Ti2Ga (P63/mmc, no. 194)
functional: DFT-PBE
DOS within ~0.2 eV of E_F: 1.107 states/eV per atom

Nb2CS MAX phase (P63/mmc)
functional: DFT-PBE
DOS within ~0.2 eV of E_F: 0.409 states/eV per atom

NbMoS3Se, 2D form, uniaxial strain of +1.5% parallel to the shortest primitive vector, no Poisson relaxation
functional: rev-vdW-DF2
DOS within ~0.2 eV of E_F: 0.460 states/eV per atom

PAs (R3m)
functional: r2SCAN+rVV10
DOS within ~0.2 eV of E_F: 0.093 states/eV per atom

Mg6HgSn (P4/mmm, no. 123)
functional: DFT (LDA)
DOS within ~0.2 eV of E_F: 0.421 states/eV per atom

Ti3NbN4 (P4/mmm, no. 123), -1.2% uniaxial deformation along [110]
functional: DFT-PBE
DOS within ~0.2 eV of E_F: 0.428 states/eV per atom
uniaxial stress σ (positive in tension): -7.242 GPa

ordered ReS0.5Se1.5, 2D form
functional: DFT (LDA)
DOS within ~0.2 eV of E_F: 0.234 states/eV per atom

Hf2SiNb2N5 (Immm, no. 71)
functional: DFT-PBE
DOS within ~0.2 eV of E_F: 0.366 states/eV per atom

Cs2AuTlI6 (P4/mmm, no. 123), under 2 GPa pressure
functional: DFT-r2SCAN
remark: doubtful
DOS within ~0.2 eV of E_F: 0.228 states/eV per atom

Ni3Ru2Al3 (Pmm2, no. 25)
functional: revTPSS
DOS within ~0.2 eV of E_F: 0.858 states/eV per atom

Pd3Fe (Pm-3m, no. 221), lattice fixed to that of Co3Fe
functional: DFT-PBEsol
DOS within ~0.2 eV of E_F: 1.024 states/eV per atom
⟨v_F⟩: 3.237 10⁵ m/s
degree of spin polarisation around E_F: -47.95 %
maximum local spin moment: 2.743 μB
experiment: unstrained Pd3Fe (Cu3Au (L1_2) type, ordered, Pm-3m): ordered moment = 3 μB (for Fe, extrapolated to 0 K, neutron diffraction and magnetization)

AgIn3 (P-6m2)
functional: DFT-r2SCAN
DOS within ~0.2 eV of E_F: 0.418 states/eV per atom
⟨v_F⟩: 10.33 10⁵ m/s